Crystal	Symmetry	Case	Functional	Remark	Calculated band gap [eV]	experiment
InGaAl2O6	R3	-1.2% biaxial strain in the (0001) plane	PBE0@PBE	-	5.55	-
FeSeS	Pmn21	-2.4% biaxial strain in the (100) plane	GW (G₀W₀@PBEsol)	-	0.75	-
CsRbTiCl6	F-43m	-	GGA-PBEsol	-	2.18	-
PbGeSi14	P-42m	+1% biaxial strain in the (100) plane	GGA-PBE	doubtful: the gap is so narrow that the bands may be crossed or inverted	0.14	-
vacancy-ordered double perovskite K2PtBr6	Fm-3m	+1.5% biaxial strain in the (001) plane	HSE06@PBE	-	1.80	-
Ge7Si	C2/m	-	HSE06@PBE	-	0.75	-
TiYLu2O6	R32	-	LDA	-	0.00	-
BaTiO3	Pm-3m	on the lattice of PbTiO3	GW (G₀W₀@PBEsol)	-	3.46	unstrained BaTiO3 (Pm-3m): band gap 3.41 eV (thermal gap from high-temperature equilibrium conductivity (above 600 C), conductivity minimum vs PO2)
InGaPSb	Pmm2	on the lattice of InGaAsSb	RPBE	doubtful: so small a gap may close between the k-points	0.03	-
Ga4P2AsSb	Pmm2	+1% biaxial strain in the (100) plane	GGA-PBEsol	doubtful: the gap is so narrow that the bands may be crossed or inverted	0.02	-
SiSn	P63mc	started as P63mc (form 1)	r²SCAN	-	0.67	-
ZrTiSi2	Pmc21	+1% uniaxial strain along [001], other dimensions held	GGA-PBE	-	0.00	-